First-principles data

α-tungsten disilicide (-1.5% biaxial strain parallel to (001), zero out-of-plane strain) was studied in PET-OMat-S (machine-learned potential), where its lowest zone-center optical phonon frequency (negative if imaginary) equals 273.9 cm⁻¹.

A sheet of TaSnS₄ (cell parameters taken from TaSnSe₄) was studied in PET-MAD-S 1.6 (machine-learned potential), where its lowest zone-center optical phonon frequency (negative if imaginary) equals -67.44 cm⁻¹.

Within EAM (force field), ordered W₀.₅Mo₀.₅ (Cmme) (under biaxial strain of -1% in the (010) plane) is found to have a lowest zone-center optical phonon frequency (negative if imaginary) of 104.2 cm⁻¹.

Within EAM (force field), TiNiAl₂ (P3m1) is found to have a lowest zone-center optical phonon frequency (negative if imaginary) of 77.62 cm⁻¹.

ordered Sn₀.₂₅Si₀.₇₅ (P4̄m2) (+3% biaxial strain parallel to (001), zero out-of-plane strain) was studied in GFN1-xTB (tight binding), where its lowest zone-center optical phonon frequency (negative if imaginary) equals 88.93 cm⁻¹.

Within CHGNet 0.3.0 (machine-learned potential), Pb₃Si₃WO₁₂ (R3) is found to have a lowest zone-center optical phonon frequency (negative if imaginary) of 34.48 cm⁻¹.

zinc selenide (ZnSe) (P6₄22) was studied in PBE, where its lowest zone-center optical phonon frequency (negative if imaginary) equals 54.59 cm⁻¹.

alpha-lithium aluminate (uniaxial [0001] strain of +0.5%) was studied in PBEsol, where its lowest zone-center optical phonon frequency (negative if imaginary) equals 250.7 cm⁻¹.

Within PBEsol+D3(BJ), NaCuSe (P4/nmm) is found to have a lowest zone-center optical phonon frequency (negative if imaginary) of 65.77 cm⁻¹.

rhombohedral molybdenum disulfide (+2.25% biaxial strain parallel to (0001), zero out-of-plane strain) was studied in PBE+D3(BJ), where its lowest zone-center optical phonon frequency (negative if imaginary) equals 278.5 cm⁻¹.

Within PET-OMat-S (machine-learned potential), Li₂PbTiSe₄ (Pmm2) is found to have a lowest zone-center optical phonon frequency (negative if imaginary) of -170.4 cm⁻¹.

ordered Si₀.₅Sn₀.₅O₂ (Cmmm) was studied in PBE, where its lowest zone-center optical phonon frequency (negative if imaginary) equals 142.2 cm⁻¹ and its average ε∞ equals 4.156.

Within r2SCAN+D4, In₂GaPSb₂ (P3m1) is found to have a lowest zone-center optical phonon frequency (negative if imaginary) of 36.66 cm⁻¹.

Within PET-OMat-S (machine-learned potential), RuAl₂ (I4/mmm) (at a pressure of 15 GPa) is found to have a lowest zone-center optical phonon frequency (negative if imaginary) of 282.4 cm⁻¹.

Within PBEsol, Ag₂Nb₄O₁₁ (C2/m) is found to have a lowest zone-center optical phonon frequency (negative if imaginary) of 55.54 cm⁻¹.

Within MACE-MPA-0+D3(BJ) (machine-learned potential), zirconium diselenide (ZrSe₂) (P3̄m1) is found to have a lowest zone-center optical phonon frequency (negative if imaginary) of 132.1 cm⁻¹.

Within PBE+D3, trigonal barium disilicide (P3̄m1) ([112̄0], [0001] shear strain component = +3%) is found to have a lowest zone-center optical phonon frequency (negative if imaginary) of 126.8 cm⁻¹.

Within GFN1-xTB (tight binding), ε-cobalt monosilicide (under biaxial strain of +1% in the (111) plane) is found to have a lowest zone-center optical phonon frequency (negative if imaginary) of 161.0 cm⁻¹.

Sc₃SbSe₃Te₃ (Pm) was studied in PBE+D3(BJ), where its lowest zone-center optical phonon frequency (negative if imaginary) equals 57.25 cm⁻¹.

Ca2ZrTiO6 (P4mm) was studied in rigid-ion Morse (force field), where its lowest zone-center optical phonon frequency (negative if imaginary) equals -187.3 cm⁻¹.

Within MACE-MPA-0 (machine-learned potential), NaSb (P4/mmm) is found to have a lowest zone-center optical phonon frequency (negative if imaginary) of 95.76 cm⁻¹.

Within MACE-MPA-0 (machine-learned potential), Ga₂AlPAs₂ (P3m1) is found to have a lowest zone-center optical phonon frequency (negative if imaginary) of 57.83 cm⁻¹.

HfZrGe₂O₈ (Cm) was studied in MACE-MPA-0 (machine-learned potential), where its lowest zone-center optical phonon frequency (negative if imaginary) equals 81.25 cm⁻¹.

Within SevenNet-0 (machine-learned potential), GeSc2SeTe3 (Imm2) is found to have a lowest zone-center optical phonon frequency (negative if imaginary) of -48.99 cm⁻¹.